Computed values

BiFeO3 (P4mm), +1.5% uniaxial strain along [100] / r2SCAN+rVV10 / max. atomic spin moment m$_{s}$ 3.938 μ_B / E$_{strain}$ 1.322 meV/atom / σ$_{uniaxial}$ (tensile > 0) 2.281 GPa [measured: unstrained BiFeO3 (perovskite, R3c): ordered moment 3.7 μB (for Fe, neutron diffraction)]
silver tetrachloroaurate (C2/m), +4.5% [001] uniaxial strain, lateral dimensions fixed / evGW0@r2SCAN / computed band-gap energy 3.35 eV
Ga2Al5P4As3 (R3m), on the lattice of In2Al5P4As3 / PBEsol / directional harmonic mean hole mass ⟨1/m$_{h}$*⟩⁻¹ 0.202 m_0
InSiTe$_{3}$ (P$\bar{3}$1m) / HSE03 / computed band-gap energy 0.81 eV
Fe$_{4}$MnV$_{5}$ (P4/mmm) / PET-OMat-S (machine-learned potential) / elastic constant C$_{44}$ 78.87 GPa / polycrystalline Poisson's ratio ν (Hill average) 0.349 / longitudinal sound velocity v$_{l}$ (polycrystalline) 6.336 km/s / S-wave velocity of the polycrystalline material 3.054 km/s / Debye temperature Θ$_{D}$ from the average sound velocity 447.8 K
CdZnHgMgS$_{4}$ (Cm) / PBEsol / formation energy from the elements -0.74 eV per atom
Y3BiO6 (R-3) / MACE-MPA-0 (machine-learned potential) / formation energy from the elements -3.06 eV per atom
Pt$_{4}$NbSe$_{8}$Te$_{2}$ (P3m1), +1.6% (0001) biaxial strain / HSE06+D3(BJ) / computed band-gap energy 0.00 eV
Y4N2STeSe (P-1), P-1 order with 60% unlike pairs / HSE06 / ρ 4.972 g cm⁻³ / average distance from each atom to its closest neighbor 2.406 Å / lattice parameter along the a axis 7.044 Å / b-axis length 7.914 Å / c 8.013 Å
rock-salt VN (Fm-3m) / HSE06 / computed band-gap energy 0.00 eV [measured: band gap 0 eV (NaCl type, a metal, no gap)]
Zn$_{3}$Pb$_{2}$SeTe$_{4}$ (Immm) / PBEsol / density of electronic states g(E) within roughly 0.2 eV on either side of the Fermi level 0.297 states/eV per atom
osmium tetrachloride (Cmmm), +2% (001) biaxial strain / rev-vdW-DF2 / max. atomic spin moment m$_{s}$ 1.279 μ_B / E$_{strain}$ 0.919 meV/atom / average of the two in-plane principal stresses (tension taken as positive) 0.592 GPa
GdSH (P4/nmm), P = 2 GPa / r2SCAN+SOC / total magnetic moment per atom 2.33 Bohr magnetons per atom
Pb2Ti4O9F2 (C2/m), +2% biaxial strain in the (010) plane / PET-OMat-S (machine-learned potential) / E$_{strain}$ 4.707 meV/atom / average of the two in-plane principal stresses (tension taken as positive) 2.828 GPa
Zn$_{2}$Cd$_{3}$STe$_{4}$ (R3m) / r2SCAN / electron effective mass 0.13 m_0
AlNi$_{4}$U (F$\bar{4}$3m) / LDA+SOC / volume per atom 12.7 Å³ per atom
CrAgLiO$_{4}$ (I$\bar{4}$) / r2SCAN / electron effective mass 1.86 m_0
HfSeCl$_{2}$ (R3m) / HSE06 / electron effective mass 0.62 m_0
Al$_{5}$Ru$_{2}$Ta (I4/mmm) / HSE06 / formation energy from the elements -0.55 eV per atom
lutetium fluoride (P6$_{3}$/mmc), at the lattice parameters of NpF$_{3}$ / AM05+U / computed minimum direct band gap 6.529 eV
WZr$_{2}$Si$_{2}$ (P4/mbm) / PBEsol / volume per atom 16.7 Å³ per atom
RuBiK$_{2}$O$_{6}$ (Fm$\bar{3}$m) / r2SCAN / volume per atom 14.6 Å³ per atom
Cd$_{2}$Si$_{2}$Sb$_{3}$P (C2) / HSE06 / electron effective mass 0.12 m_0
GaAl$_{4}$Sb$_{5}$ (I$\bar{4}$) / PBEsol / directional harmonic mean hole mass ⟨1/m$_{h}$*⟩⁻¹ 0.148 m_0 / shear modulus (VRH average) 29.20 GPa / VRH Young's modulus 74.12 GPa / elastic constant C$_{11}$ 86.61 GPa / elastic constant C$_{12}$ 33.84 GPa